When interstitial H in RbPaS3 (Pm-3m) is calculated with DD-RSH-CAM, the (+/0) CTL above the VBM is 1.35 eV and the (+/0) CTL below the CBM is 0.94 eV.
We ran r²SCAN with HSE06 band edges on O-site F in Rb2In2(Te4O10)(TeO3)2 (P-1, triclinic) (site 2i at 0.27 0.89 0.15) (remark: further charges may be stable) and found that its (+/-) CTL above the VBM is 3.11 eV and its (+/-) CTL below the CBM is 1.19 eV.
We ran HSE06 on a Hg vacancy defect in Hg2ZnSe3 (Cc, monoclinic) (site 4a at 0 0.08 0) (remark: further charges may be stable) and found that its (2+/0) CTL above the VBM is 0.20 eV, its (2+/0) CTL below the CBM is 0.37 eV, its (0/2-) CTL above the VBM is 0.41 eV and its (0/2-) CTL below the CBM is 0.16 eV.
When an interstitial W atom in zinc-blende GeSi is calculated with r²SCAN with HSE06 band edges, the (+/0) CTL above the VBM is 0.37 eV and the (+/0) CTL below the CBM is 0.73 eV.
When Se-site As in BaSe2 (C2/c, monoclinic) is calculated with r²SCAN+rVV10 with HSE06 band edges, the (+/0) CTL above the VBM is 0.28 eV, the (+/0) CTL below the CBM is 1.36 eV, the (0/-) CTL above the VBM is 1.15 eV and the (0/-) CTL below the CBM is 0.49 eV.
We ran DD-RSH-CAM on an interstitial H atom in cuspidine-type Pr4Ga2O9 (remark: 4f levels left out) and found that its (+/-) CTL above the VBM is 5.10 eV and its (+/-) CTL below the CBM is 1.56 eV.
We ran HSE06 on Ca-site Li in rhombohedral alite (Ca3SiO5) (site 9b at 0.18 0.82 0.55) (remark: further charges may be stable; The perfect crystal gains by a distortion that a defect or a carrier set off in another calculation, so it is probably unstable at 0 K, and these numbers are for the undistorted form) and found that its (0/-) CTL above the VBM is 0.88 eV and its (0/-) CTL below the CBM is 3.94 eV.
We ran r²SCAN with HSE06 band edges on La-site Mg in La2ZnPdO6 (P2_1/c, monoclinic) and found that its (+/-) CTL above the VBM is 0.44 eV and its (+/-) CTL below the CBM is 2.50 eV.
When Ba-site K in BaZn2(PO4)2 (P2_1/c, monoclinic) is calculated with HSE06 (remark: further charges may be stable), the (0/-) CTL above the VBM is 0.70 eV and the (0/-) CTL below the CBM is 5.42 eV.
When O-site N in Ba5Ta4O15 (P-3m1, trigonal) (site 3e at 0.5 0 0) is calculated with r²SCAN with HSE06 band edges, the (+/0) CTL above the VBM is 1.26 eV, the (+/0) CTL below the CBM is 3.27 eV, the (0/-) CTL above the VBM is 1.59 eV and the (0/-) CTL below the CBM is 2.94 eV.
We ran r2SCAN on the Y–Ca complex (Y_Al–Ca_Al) in alpha-Al2O3 (R-3c, rhombohedral) and found that its (2+/+) CTL above the VBM is -0.24 eV, its (+/0) CTL above the VBM is 0.02 eV and its (0/-) CTL above the VBM is 0.63 eV.
When a Se vacancy defect in HgCd2Se3 (Cc, monoclinic) (site 4a at 0.37 0.42 0.12) is calculated with HSE06 (remark: further charges may be stable), the (2+/+) CTL above the VBM is 0.91 eV, the (2+/+) CTL below the CBM is 0.02 eV, the (+/0) CTL above the VBM is 0.94 eV and the (+/0) CTL below the CBM is 0.00 eV.
We ran r²SCAN with HSE06 band edges on Zr-site Dy in Zr2N2Se (P6_3/mmc, hexagonal) (remark: 4f levels left out) and found that its (0/-) CTL above the VBM is 0.01 eV and its (0/-) CTL below the CBM is 1.14 eV.
When interstitial Mg in SrMg2S3 (P-3m1, trigonal) is calculated with DD-RSH-CAM (remark: further charges may be stable), the (2+/+) CTL above the VBM is 4.07 eV, the (2+/+) CTL below the CBM is 0.12 eV, the (+/0) CTL above the VBM is 4.16 eV and the (+/0) CTL below the CBM is 0.03 eV.
We ran HSE06 on As on C's site next to Sn on C's site in C (Fd-3m) (remark: As_C–Sn_C(0) may not be converged; As_C–Sn_C(-1) may not be converged; at or just beyond a band edge in HSE06) and found that its (0/-) CTL above the VBM is 5.30 eV and its (0/-) CTL below the CBM is 0.01 eV.
We ran PBE0 on the Sc–Be complex (Sc_Al–Be_Al) in AlN and found that its (+/0) CTL above the VBM is 0.42 eV and its (0/-) CTL above the VBM is 1.37 eV.
When Ni-site Co in 2H-BaNiO3 is calculated with r²SCAN with HSE06 band edges, the (+/0) CTL above the VBM is 1.32 eV, the (+/0) CTL below the CBM is 1.93 eV, the (0/-) CTL above the VBM is 2.13 eV and the (0/-) CTL below the CBM is 1.12 eV.
We ran r²SCAN with HSE06 band edges on O-site S in Hg2P2O7·2H2O (P-1, triclinic) (site 2i at 0.16 0.76 0.02) (remark: further charges may be stable) and found that its (+/0) CTL above the VBM is 0.88 eV and its (+/0) CTL below the CBM is 2.89 eV.
We ran r²SCAN with HSE06 band edges on Na-site Mg in NaBa3TaO6 (R-3c, rhombohedral) (remark: further charges may be stable) and found that its (+/0) CTL above the VBM is 4.57 eV and its (+/0) CTL below the CBM is 0.35 eV.
We ran r²SCAN+rVV10 with HSE06 band edges on an Al vacancy defect in Sr3AlP3 (Cmce, orthorhombic) (remark: further charges may be stable) and found that its (3+/+) CTL above the VBM is 0.62 eV, its (3+/+) CTL below the CBM is 1.18 eV, its (+/2-) CTL above the VBM is 0.73 eV, its (+/2-) CTL below the CBM is 1.06 eV, its (2-/3-) CTL above the VBM is 0.92 eV and its (2-/3-) CTL below the CBM is 0.88 eV.
We ran r²SCAN with HSE06 band edges on a Si-on-Cu antisite in Y3CuSiS7 (P6_3, hexagonal) (remark: further charges may be stable) and found that its (3+/2+) CTL above the VBM is 0.94 eV, its (3+/2+) CTL below the CBM is 1.81 eV, its (2+/+) CTL above the VBM is 1.60 eV, its (2+/+) CTL below the CBM is 1.15 eV, its (+/-) CTL above the VBM is 2.58 eV and its (+/-) CTL below the CBM is 0.17 eV.
When the S–Ga complex (S_C–Ga_Si) in 4H-SiC (P6_3mc, hexagonal) is calculated with r2SCAN, the (+/0) CTL above the VBM is 2.46 eV.
When an interstitial H atom in benitoite-type KMgP3O9 is calculated with DD-RSH-CAM, the (+/-) CTL above the VBM is 6.18 eV and the (+/-) CTL below the CBM is 3.94 eV.
When Cs vacancy in Cs(NH3)NH2 (Pnma) is calculated with HSE06 (remark: further charges may be stable), the (0/-) CTL above the VBM is 0.69 eV and the (0/-) CTL below the CBM is 3.24 eV.
When an O vacancy defect in BaSr3Ti4O12 (P4/mmm, tetragonal) (site 2h at 0.5 0.5 0.25) is calculated with r²SCAN with HSE06 band edges (remark: further charges may be stable; By its imaginary polar vibration the perfect crystal would distort at 0 K, and these numbers are for the undistorted form), the (2+/+) CTL above the VBM is 3.28 eV, the (2+/+) CTL below the CBM is 0.00 eV, the (+/0) CTL above the VBM is 3.29 eV and the (+/0) CTL below the CBM is 0.00 eV.
We ran HSE06 on an O vacancy defect in RbZn4(BO3)3 (P2/c, monoclinic) (site 4g at 0.04 0.25 0.89) (remark: further charges may be stable) and found that its (2+/0) CTL above the VBM is 2.13 eV and its (2+/0) CTL below the CBM is 2.64 eV.
We ran HSE06 on F on O's site in γ-BiB3O6 (P21/c) (site 4e at 0.23 0.58 0.94) (remark: further charges may be stable) and found that its (+/-) CTL above the VBM is 4.07 eV and its (+/-) CTL below the CBM is 0.87 eV.
When Ag on Mg's site in AgMg2InTe4 (I-42m) is calculated with HSE06 (remark: further charges may be stable), the (0/-) CTL above the VBM is 0.41 eV and the (0/-) CTL below the CBM is 1.65 eV.
When interstitial O in K2Cd(SeO3)2 (R-3m) is calculated with HSE06, the (0/-) CTL above the VBM is 2.31 eV, the (0/-) CTL below the CBM is 3.16 eV, the (-/2-) CTL above the VBM is 3.63 eV and the (-/2-) CTL below the CBM is 1.84 eV.
When Cd-site Li in Cu2CdSiSeS3 (Cm, monoclinic) is calculated with r²SCAN with HSE06 band edges, the (0/-) CTL above the VBM is 0.12 eV and the (0/-) CTL below the CBM is 1.97 eV.
When a N-on-Ge antisite in CdGeN2 (I-42d, tetragonal) is calculated with HSE06, the (+/0) CTL above the VBM is 1.84 eV and the (+/0) CTL below the CBM is 0.18 eV.
When interstitial H in CdBeSe2 (Pna21) is calculated with HSE06, the (+/-) CTL above the VBM is 1.72 eV and the (+/-) CTL below the CBM is 1.09 eV.